Calculated properties

Compound	Case	Method	Remark	Highest temperature of the ALD window, scanned from 50 to 400 °C [°C]
two-step (AB) thermal ALD of Rh on single-crystal Rh(100), A = Rh(CH₂CHCH₂)₃, B = O₂	doses: 10 Pa for 2 s then 100 Pa for 10 s, with 5 s purges	a mean-field microkinetic model on RPBE//rev-vdW-DF2 (worse than guessing on published processes)	this model missed its lab check; the precursor already loosens a ligand as it lands; the model has no sink for the precursor's carbon, so any that stays limits growth; no sign that the precursor is stable; saturation is unsure, as dense layers rebuild the surface; near this end, the outcome rests on a by-product's vapour pressure, which is very unsure; near this end, etching may be this functional's error	375
thermal ALD of TiN on N/Ti-terminated TiN(100) from Ti(N(CH3)2)3Cp, then NH3	doses: 10 Pa for 2 s then 100 Pa for 10 s, with 5 s purges	a mean-field microkinetic model on rev-vdW-DF2 (worse than guessing on published processes)	this model missed its lab check; the model lacks some of a nitride's states, so a lack of growth may be false; growth from the precursor alone may be false; the model has no sink for the precursor's carbon, so any that stays limits growth; no sign that the precursor is stable; the precursor may go on decomposing, so the real window may end far lower; the film may be impure	375
thermal ALD of Co on Co(0001) using sequential pulses of Co(acac)2, O₂ and CH₃OH	doses: 10 Pa for 2 s then 100 Pa for 10 s then 100 Pa for 10 s, with 5 s purges, acac: acetylacetonate	a mean-field microkinetic model on optB88-vdW//rev-vdW-DF2 (worse than guessing on published processes)	this model missed its lab check; the model has no sink for the precursor's carbon, so any that stays limits growth; no sign that the precursor is stable; saturation is unsure, as dense layers rebuild the surface	400
thermal ALD of Cu on Cu(111) from Cu(hfac)2, then CH3CH2I, then H2	doses: 10 Pa for 2 s then 100 Pa for 10 s then 100 Pa for 10 s, with 5 s purges, hfac: hexafluoroacetylacetonate	a mean-field microkinetic model on rev-vdW-DF2 (worse than guessing on published processes)	this model missed its lab check; the precursor already loosens a ligand as it lands; the model has no sink for the precursor's carbon, so any that stays limits growth; no sign that the precursor is stable; rests on which adsorbates are assumed to crowd each other; the precursor may go on decomposing, so the real window may end far lower; the window has gaps	400